InLiNiRh (F$\bar{4}$3m, cubic) was studied in DFT-HSE06, where its single-crystal elastic constant C44 equals 64.64 GPa, its ν$_H$ equals 0.331, its longitudinal sound speed in the polycrystalline material equals 4.747 km s⁻¹, its polycrystalline shear wave velocity equals 2.386 km s⁻¹ and its Debye temperature derived from elastic moduli equals 330.9 K. Within DFT-r2SCAN, BaHfN$_2$O$_8$ (C2/m, monoclinic) (remark: without LO-TO splitting) is found to have a highest phonon wavenumber at q = 0 (without LO–TO splitting) of 1083 cm-1. Within HISS+SOC, Ir$_2$MgSn$_2$ (P$\bar{3}$m1, trigonal) (+1.5% biaxial strain in the (11-20) plane) is found to have a computed band gap of 0.0 eV. Within DFT-r2SCAN, CdSeTeZn (I2$_1$2$_1$2$_1$, orthorhombic) (remark: doubtful) is found to have a direction-averaged optical dielectric constant of 7.228, an average lattice thermal conductivity at 300 K of 4.512 W m⁻¹ K⁻¹, a directionally averaged lattice thermal conductivity at 300 K without isotope scattering of 4.586 W m⁻¹ K⁻¹ and an isotropically averaged refractive index n(λ → ∞) of 2.689.